Computed values

Compound	Symmetry	System	Functional	Remark	Result
wurtzite AlN	P63mc	interstitial C, charge +2	DFT-r2SCAN	-	nearest-neighbor C–N distance 1.18 Å; spring constant for stretching between carbon and the closest nitrogen atom 103.4 eV/Å²; nearest-neighbor C–Al distance 1.90 Å; spring constant for stretching between carbon and the closest aluminum atom 14.6 eV/Å²; interatomic distance r(C–Al) to the 2nd through 3rd closest Al atoms 2.45 Å; k_stretch(C–Al) for the 2nd–3rd closest Al atoms to C 2.8 eV/Å²
c-BN	-	C_{i} center, q = +1, 1 unpaired spin	DFT-PBEsol	from a small supercell, whose images affect the defect strongly	nearest-neighbor C–N distance 1.23 Å; spring constant for stretching between carbon and the closest nitrogen atom 71.5 eV/Å²; nearest-neighbor C–B distance (2 B atoms) 1.51 Å; harmonic carbon–boron stretch constant for the 2 closest boron atoms 20.1 eV/Å²
β-Si3N4	-	C_{Si} center, electrically neutral	DFT-HSE06	its small supercell probably lowers the symmetry	nearest-neighbor C–N distance (2 N atoms) 1.53 Å; harmonic carbon–nitrogen stretch constant for the 2 closest nitrogen atoms 5.0 eV/Å²; d(C–N) for the 3rd–4th nearest N atoms 1.53 Å; k_stretch(C–N) for the 3rd–4th nearest N 4.2 eV/Å²